{"formula": "YScAl2Ga2N6", "sg": "Pmm2, orthorhombic", "xc": "PBE", "remark": "doubtful: the cell and its end members may not have kept one structure", "YSc3Ga2N6–YAl3Ga2N6 mixing energy (Pmm2 endmembers as reference) [meV per atom]": 1.566}